First-principles data

crystal; space group; system; method; calculated direct band gap [eV]
(112̄0) RaCoO₆At surface; P312; 10.4-Å-thick slab; HSE; 2.081
(100) Cs₃AuGe₄ surface; Pmmn; 10.7-Å-thick slab; LDA; 0.198